According to HSE06, NaDyO2 (R-3m) (remark: 4f levels left out) has a computed least direct gap of 5.96 eV.
At the r²SCAN level, α-pentalithium aluminate shows a hole self-trapping energy of 0.85 eV and a depth of the self-trapped hole's level of 2.21 eV.
According to r²SCAN+rVV10, cesium metavanadate (Pbcm) has a net magnetic moment of 0.00 μB/atom.
At the r²SCAN level, the (210) surface of Y3As2O (P4/nmm) shows a surface energy of 0.89 J/m2.
According to r²SCAN+rVV10, La2IrGe3 (Fmmm) has a volume of 22.7 Å³/atom.
At the r²SCAN level, BaCu2O2(100) (I4_1/amd) shows an ionization energy of 3.41 eV.
At the r²SCAN level, CaSc7In8Te16 (C2/m) shows a bulk modulus of 36 GPa.
At the r²SCAN+rVV10 level, CsIn2GaSb2Te2 (I-4m2) shows a net magnetic moment of 0.00 μB/atom.